First-principles data

compound; case; method; remark; areal density of contacts between zirconium in the film and silicon in the electrode [per nm²]; shortest Zr(film)–Si(electrode) distance [Å]; average Zr(film)–Si(electrode) bond length [Å]
polar o-phase (Pca21) Hf0.5Zr0.5O2 (001) layer between two grounded Si-terminated CoSi2 (001) contacts; 8 cation planes thick, ordered alloy, fluorite-type CoSi2 strained to fit the film, abrupt single-domain model, polarization counted from cubic fluorite, with 1 O added for each outermost cation at its top interface, polarized away from the top interface, at the interface that the polarization points toward; r²SCAN+rVV10; "not checked against measurements; the electrode is strained by up to 5.1%"; 15.1; 2.82; 2.93